Calculated properties

Compound  Space group  Case  Functional  Remark  Formation energy [eV per atom]
La3Sn2N3O4  Immm  -  RPBE  -  -1.55
Pd3Pt3Si2  Pmmm  -  SevenNet-l3i5 (machine-learned potential)  -  -0.40
FeCo2Pt4  R-3m  -  DFT-PBEsol  -  -0.05
ordered InP0.25As0.75  I-42m  -  DFT-r2SCAN  -  -0.39
CaFeCoBi2  I-4m2  -  PET-OMat-S (machine-learned potential)  -  0.07
TiHf2NbO8  C2/m  -  DFT-r2SCAN  doubtful: it includes the strain energy of another functional's geometry  -3.45
InAlN2  Cm  -  PBEsol+D3(BJ)  doubtful: it includes the strain energy of another functional's geometry  -0.86
ordered GaTe0.5Se0.5  P-6m2  -  SCAN  doubtful: it includes the strain energy of another functional's geometry  -0.45
CdZn2Sn  F-43m  -  PET-OMat-S (machine-learned potential)  -  0.16
ordered Ge0.625Si0.375  Pm  -  DFT-r2SCAN  -  0.03
Rb2LaLuS4  C2/m  -  DFT-PBE  -  -1.85
LaCoP  P213  -  DFT-PBE  -  -1.01
ordered Si1.5Ge0.5C  P3m1  -  PET-OMAD-S (machine-learned potential)  -  0.05
Sr2RuPbO6  I4/m  -  MACE-MPA-0 (machine-learned potential)  -  -1.88
ordered YCo4Ga0.5Al0.5  Cmmm  -  DFT-r2SCAN  doubtful: it includes the strain energy of another functional's geometry  -0.22
BaSrCuO3  Imm2  -  DFT-r2SCAN  doubtful: it includes the strain energy of another functional's geometry  -2.20
CuIn2Al3O8  Cm  -  DFT-PBE  -  -2.09
Mn2PSbS6  -  two-dimensional structure  MACE-MPA-0 (machine-learned potential)  -  -0.38
NiPdSi2  Pmc21  -  PET-OMat-S (machine-learned potential)  -  -0.49
In6P5Sb  Cm  -  PET-OMAD-S (machine-learned potential)  -  -0.16
ordered Ga0.75Al0.25Sb0.25As0.75  Pm  -  DFT (LDA)  doubtful: it includes the strain energy of another functional's geometry  -0.27
InGaNAs  P3m1  -  DFT-r2SCAN  doubtful: it includes the strain energy of another functional's geometry  -0.12
Ti2PtNiSi2  P21/m  -  DFT-PBEsol  -  -0.99
zircon-type LuVO4  -  -  PBE+U  -  -3.21